GGA-PBEsol gives diffusion of the pair of substitutional Cl and a vacancy on Cu sites along the (112)[1-10] symmetric tilt grain boundary in θ-CuAl2 (remark: not checked against measurements; the defect's lowest form includes an antisite, and might come apart) a segregation energy of the defect from the CuAl2 lattice interior (negative = trapped at the boundary) of -1.38 eV.